| Crystal | Symmetry | System | Functional | Result |
|---|---|---|---|---|
| kesterite Cu2ZnGeS4 | I-4 | temperature: 600, bands: hse06, carriers: electrons, doping: 19 | AMSET without the carriers' screening of phonons (r²SCAN's bands fitted to HSE06's, with spin-orbit coupling) | Seebeck coefficient calculated with AMSET at 600 K and an electron concentration of 10¹⁹ cm⁻³ -213 μV K⁻¹; maximum n-type power factor at 600 K (AMSET) 7.7 μW/(cm K²); AMSET power factor at 600 K and optimal electron doping along the most favourable axis 8.6 μW/(cm K²); thermoelectric power factor (PF) anisotropy ratio, best/worst axis, with electron doping optimised for the best axis (AMSET, T = 600 K) 1.5; maximum figure of merit zT under electron doping at 600 K using an assumed lattice thermal conductivity 0.34 |
| tetragonal ordered BeSn0.5Si0.5P2 | I-4, tetragonal | - | AMSET without the carriers' screening of phonons (r²SCAN's bands fitted to HSE06's, with spin-orbit coupling) | Seebeck coefficient calculated with AMSET at 600 K and an electron concentration of 10¹⁹ cm⁻³ -309 μV K⁻¹; polar optical phonon scattering rate of electrons in the pure crystal at 600 K 30.9 per ps; POP share of the total electron scattering rate at 600 K (pure crystal) 91 %; AMSET n-type conductivity at 600 K for n = 10¹⁹ cm⁻³ 105 S/cm |
| monoclinic SnBa2Te3 | C2/m, monoclinic | temperature: 600, bands: hse06, carriers: electrons, doping: 19 | AMSET without the carriers' screening of phonons (r²SCAN's bands fitted to HSE06's, with spin-orbit coupling) | Seebeck coefficient calculated with AMSET at 600 K and an electron concentration of 10¹⁹ cm⁻³ -382 μV K⁻¹; maximum n-type power factor at 600 K (AMSET) 7.9 μW/(cm K²); AMSET power factor at 600 K and optimal electron doping along the most favourable axis 9.7 μW/(cm K²); thermoelectric power factor (PF) anisotropy ratio, best/worst axis, with electron doping optimised for the best axis (AMSET, T = 600 K) 1.5; maximum figure of merit zT under electron doping at 600 K using an assumed lattice thermal conductivity 0.37 |